Calculated properties

Formula & Symmetry & System & Functional & Result \\
\hline
HfSnS$_4$ & Imma, #74 & (110) face, 7.7 Å thin film & PBEsol & mean nearest-neighbour distance 2.441 Å; film thickness (nucleus to nucleus) 5.896 Å; smallest interatomic separation 2.400 Å \\
RuNiSi$_2$ & P2$_1$, #4 & (100) face, 9.1 Å thin film & r2SCAN & mean nearest-neighbour distance 2.333 Å; film thickness (nucleus to nucleus) 8.058 Å; smallest interatomic separation 2.302 Å \\
ZnTe & P6$_3$mc, #186 & (10$\bar{1}$0) face, 3.7 Å thin film & PBEsol & mean nearest-neighbour distance 2.559 Å; film thickness (nucleus to nucleus) 2.479 Å; smallest interatomic separation 2.557 Å \\
In$_3$Ga$_2$Sb$_5$ & C2, #5 & (100) face, 15.1 Å thin film & PBEsol & mean nearest-neighbour distance 2.759 Å; film thickness (nucleus to nucleus) 14.08 Å; smallest interatomic separation 2.652 Å \\
InGa2As3 & P3m1 & (11-20) surface, 6.2 Å film & PBEsol & mean nearest-neighbour distance 2.485 Å; film thickness (nucleus to nucleus) 4.853 Å; smallest interatomic separation 2.440 Å \\
RuPt$_4$ & I4/mmm, #139 & (110) face, 5.9 Å thin film & PBE & mean nearest-neighbour distance 2.697 Å; film thickness (nucleus to nucleus) 3.854 Å; smallest interatomic separation 2.638 Å \\
MoO$_2$ & Fd$\bar{3}$m, #227 & (001) face, 8.1 Å thin film & r2SCAN & mean nearest-neighbour distance 1.945 Å; film thickness (nucleus to nucleus) 7.062 Å; smallest interatomic separation 1.828 Å \\
Ni2In3 & P-3m1 & (0001) surface, 15.9 Å film & PBEsol & mean nearest-neighbour distance 2.623 Å; film thickness (nucleus to nucleus) 14.29 Å; smallest interatomic separation 2.603 Å \\
NaGe$_2$N$_3$ & Cmc2$_1$, #36 & (110) face, 10.1 Å thin film & PBE & mean nearest-neighbour distance 1.913 Å; film thickness (nucleus to nucleus) 8.962 Å; smallest interatomic separation 1.784 Å \\
ZrTi2N3 & P-3m1 & (10-10) surface, 5.3 Å film & PBEsol & mean nearest-neighbour distance 1.943 Å; film thickness (nucleus to nucleus) 4.147 Å; smallest interatomic separation 1.905 Å \\
Pd$_2$GeSi & Pmn2$_1$, #31 & (100) face, 5.2 Å thin film & PBE & mean nearest-neighbour distance 2.439 Å; film thickness (nucleus to nucleus) 3.356 Å; smallest interatomic separation 2.392 Å \\
galena (PbS) & Fm$\bar{3}$m, #225 & (110) face, 10.6 Å thin film & PBE & mean nearest-neighbour distance 2.871 Å; film thickness (nucleus to nucleus) 8.270 Å; smallest interatomic separation 2.831 Å \\
NbVN$_2$ & P$\bar{6}$m2, #187 & (11$\bar{2}$0) face, 5.7 Å thin film & PBE & mean nearest-neighbour distance 2.004 Å; film thickness (nucleus to nucleus) 4.286 Å; smallest interatomic separation 1.909 Å \\
PtNiGe$_2$ & Pmn2$_1$, #31 & (100) face, 5.4 Å thin film & PBEsol & mean nearest-neighbour distance 2.371 Å; film thickness (nucleus to nucleus) 3.608 Å; smallest interatomic separation 2.297 Å \\
GaAl$_3$ & C2/m, #12 & (010) face, 11.7 Å thin film & PBE & mean nearest-neighbour distance 2.818 Å; film thickness (nucleus to nucleus) 10.25 Å; smallest interatomic separation 2.771 Å \\
InN & F-43m & (110) surface, 7.1 Å film & r2SCAN & mean nearest-neighbour distance 2.109 Å; film thickness (nucleus to nucleus) 5.387 Å; smallest interatomic separation 2.066 Å \\
hcp Pd & - & (10$\bar{1}$0) face, 4.8 Å thin film & PBE & mean nearest-neighbour distance 2.701 Å; film thickness (nucleus to nucleus) 2.357 Å; smallest interatomic separation 2.701 Å \\
MnSe2 & - & (001) film, about 9 Å thick, with Te for the outermost Se & PBEsol & mean nearest-neighbour distance 2.455 Å; distance between the outermost atomic planes 9.150 Å; nearest-neighbour separation between a substitutional atom and the host film 2.642 Å \\
B2 RhAl & Pm$\bar{3}$m, #221 & (110) face, 8.5 Å thin film & PBE & mean nearest-neighbour distance 2.562 Å; film thickness (nucleus to nucleus) 6.488 Å; smallest interatomic separation 2.522 Å \\
PbSnSe2 & P4/nmm & (100) surface, 8.7 Å film & PBE & mean nearest-neighbour distance 2.842 Å; film thickness (nucleus to nucleus) 6.561 Å; smallest interatomic separation 2.810 Å \\
Ta2Nb3N5 & C2 & (100) surface, 15.5 Å film & PBE & mean nearest-neighbour distance 2.174 Å; film thickness (nucleus to nucleus) 14.44 Å; smallest interatomic separation 1.993 Å \\
Sc$_5$InN$_6$ & C2/m, #12 & (100) face, 14.3 Å thin film & r2SCAN & mean nearest-neighbour distance 2.168 Å; film thickness (nucleus to nucleus) 12.76 Å; smallest interatomic separation 2.110 Å \\
blue gold (AuIn$_2$) & - & (111) face, 7.5 Å thin film & PBEsol & mean nearest-neighbour distance 2.827 Å; film thickness (nucleus to nucleus) 5.654 Å; smallest interatomic separation 2.824 Å \\
AgInSTe & R3m, #160 & (11$\bar{2}$0) face, 5.9 Å thin film & PBEsol & mean nearest-neighbour distance 2.616 Å; film thickness (nucleus to nucleus) 3.938 Å; smallest interatomic separation 2.519 Å \\
VNbC$_2$ & P$\bar{6}$m2, #187 & (11$\bar{2}$0) face, 8.8 Å thin film & PBEsol & mean nearest-neighbour distance 2.034 Å; film thickness (nucleus to nucleus) 7.413 Å; smallest interatomic separation 1.917 Å \\
Hf$_2$ZrCN$_2$ & P$\bar{3}$m1, #164 & (10$\bar{1}$0) face, 5.6 Å thin film & PBEsol & mean nearest-neighbour distance 2.061 Å; film thickness (nucleus to nucleus) 4.186 Å; smallest interatomic separation 2.026 Å \\
CuVOTe & P4/nmm, #129 & (100) face, 7.2 Å thin film & PBEsol & mean nearest-neighbour distance 2.169 Å; film thickness (nucleus to nucleus) 5.662 Å; smallest interatomic separation 1.899 Å \\
WMoC$_2$ & P$\bar{3}$m1, #164 & (10$\bar{1}$0) face, 7.6 Å thin film & PBE & mean nearest-neighbour distance 2.143 Å; film thickness (nucleus to nucleus) 6.254 Å; smallest interatomic separation 2.100 Å \\
MnTe$_2$ & Pa$\bar{3}$, #205 & (001) face, 6.3 Å thin film & PBEsol & mean nearest-neighbour distance 2.569 Å; film thickness (nucleus to nucleus) 5.261 Å; smallest interatomic separation 2.557 Å \\
orthorhombic PtSi & - & (001) face, 9.0 Å thin film & PBE & mean nearest-neighbour distance 2.422 Å; film thickness (nucleus to nucleus) 8.043 Å; smallest interatomic separation 2.390 Å \\
YSc2InN4 & I-4m2 & (100) surface, 9.3 Å film & PBEsol & mean nearest-neighbour distance 2.211 Å; film thickness (nucleus to nucleus) 7.140 Å; smallest interatomic separation 2.140 Å \\
HfZrO$_4$ & I$\bar{4}$m2, #119 & (100) face, 8.0 Å thin film & PBE & mean nearest-neighbour distance 2.005 Å; film thickness (nucleus to nucleus) 6.312 Å; smallest interatomic separation 1.939 Å \\